[DFT (PBEsol)] LiNbOsSn in F-43m: electron band mass = 0.36 m_e
[HSE06 hybrid DFT] RbAu3Te2 in P-3m1: electron band mass = 0.48 m_e
[LDA (VWN)] AgCaSeBr in #166: electron band mass = 0.27 m_e
[r2SCAN meta-GGA] B4NPAs2 in #115: electron band mass = 0.32 m_e
[LDA (VWN)] Mo2S2SeTe in #8 (remark: doubtful): electron band mass = 0.62 m_e
[vdW-DF2] KGaF3 in P-1: electron band mass = 1.06 m_e
[DFT-LDA] AlGa5P4Sb2 in #25 (remark: doubtful: the gap is so narrow that the bands may be inverted): electron band mass = 0.08 m_e
[DFT (PBEsol)] HfSnO3 in #160: electron band mass = 0.37 m_e
[DFT (PBEsol)] Y3LaO4F4 in #107: electron band mass = 1.57 m_e
[HSE06 hybrid DFT] MgBa2SeO6 in #225: electron band mass = 0.34 m_e
[r2SCAN+D3(BJ)] BiSbTe2Br2 in #6: electron band mass = 0.20 m_e
[vdW-DF3-opt2] ordered Mg0.8Zn0.2O in #87: electron band mass = 0.34 m_e
[PBEsol+D3(BJ)] ordered Mg0.5Hg0.5S in #166: electron band mass = 0.26 m_e
[DFT (PBEsol)] SrPdH6 in R-3m: electron band mass = 0.33 m_e
[r2SCAN meta-GGA] BeK2Rb2As2 in #166: electron band mass = 0.29 m_e
[TASK] WCa2S5 in #5: electron band mass = 1.91 m_e
[DFT-LDA] Cd3SSeTe in #8: electron band mass = 0.05 m_e
[r2SCAN+SOC] SrCa2I6 in #189: electron band mass = 0.60 m_e
[DFT (PBEsol)] HfAl2ZnO6 in #146: electron band mass = 0.41 m_e
[AM05] B7N4P3 in #119: electron band mass = 0.33 m_e
[TM] AlGaPSb in #25: electron band mass = 0.16 m_e
[r2SCAN+D4] Zn2NaRbP2 in #99: electron band mass = 0.19 m_e
[r2SCAN meta-GGA] Nb2TiBaO8 in #12 (remark: doubtful): electron band mass = 1.41 m_e
[r2SCAN meta-GGA] Cd3MgSeTe3 in #156: electron band mass = 0.14 m_e
[HISS] AuCd2InS4 in I-42m: electron band mass = 0.16 m_e
[r2SCAN meta-GGA] BaCaLi2P2 in P-3m1: electron band mass = 0.49 m_e
[PBEsol+D3(BJ)] LiAuO2 in Cmcm: electron band mass = 0.82 m_e
[r2SCAN+D3(BJ)] Cd3ZnO2S2 in #5: electron band mass = 0.12 m_e
[r2SCAN meta-GGA] Sn3Ba2O8 in #12: electron band mass = 0.38 m_e
[DFT (PBEsol)] SrMoS4 in I41/a: electron band mass = 0.86 m_e
[r2SCAN+D4] CaSrBaB2O6 in #8: electron band mass = 0.64 m_e
[r2SCAN meta-GGA] Sn2CdPb2S5 in #166 (remark: doubtful): electron band mass = 0.30 m_e